Simulation summary

hexagonal TlScS2 in P63/mmc was studied in r2SCAN, where its average volume per atom equals 23.3 Å^3/atom.